DFT results

1. wurtzite InN (P63mc), Ge on In's site, charge +1: DFT-r2SCAN off-center displacement of Ge 0.01 Å
2. cubic AlP, germanium substituting for aluminum, charge +1: DFT-r2SCAN off-center displacement of Ge 0.00 Å
3. 3C-GaP, germanium substituting for gallium, charge +1: DFT-r2SCAN off-center displacement of Ge 0.00 Å
4. B3 AlSb, germanium substituting for antimony, charge -1: DFT-r2SCAN off-center displacement of Ge 0.00 Å
5. zinc-blende BP (F$\bar{4}$3m, No. 216), germanium substituting for boron, charge +1: DFT-r2SCAN off-center displacement of Ge 0.00 Å
6. 4H-SiC, germanium substituting for silicon, 4H polytype, hexagonal (h) Si site, neutral: DFT-r2SCAN off-center displacement of Ge 0.00 Å
7. diamond cubic Si (Fd$\bar{3}$m, No. 227), germanium at a substitutional site, neutral: DFT-r2SCAN off-center displacement of Ge 0.00 Å
8. wurtzite BeO (P63mc), Ge on Be's site, neutral: DFT-r2SCAN off-center displacement of Ge 0.10 Å